DFT results

formula & space group & method & volume [Å³ per atom] \\
\hline
Mg2Pd5In & Pbam & r2SCAN & 15.8 \\
ZrPdZn & P-62m & r2SCAN & 17.2 \\
Se2Br & C2/m & r²SCAN+rVV10 & 27.8 \\
La$_{2}$Rh$_{4}$SnAs$_{3}$ & P$\bar{4}$m2, tetragonal & r2SCAN & 19.3 \\
CuPdRhSe4 & Imma & r2SCAN & 20.0 \\
Mg$_{3}$Rh$_{4}$Ge & I4/mmm, tetragonal & r2SCAN & 14.2 \\
C16H9N3O2 & Cc & r²SCAN+rVV10 & 9.8 \\
ordered Sr$_{0.8}$Ca$_{0.2}$ & C2/m, monoclinic & r2SCAN & 53.8 \\